First-principles data

Calculations on an In atom (neighbours O at 2.10, 2.17, 2.19, 2.21, 2.25 and 2.34 Å; nearest metal Ga at 2.97 Å; 4.35 Å from the defect) at an O vacancy (charge +1; the missing O was bonded to 1 Ga and 2 Zn; nearest metals Ga at 1.7 Å, Zn at 2.1 Å, Zn at 2.4 Å, Ga at 3.2 Å and Ga at 3.4 Å) in amorphous InGaZnO4 with HSE06 on r²SCAN geometries (remark: a learned potential made the glass; it may ionize in a larger cell; this form is never the stable one in HSE06) yield a net s spin on the atom (in its PAW sphere) of 0.002 electrons, a net p spin on the atom (in its PAW sphere) of 0.000 electrons and a net d spin on the atom (in its PAW sphere) of 0.000 electrons.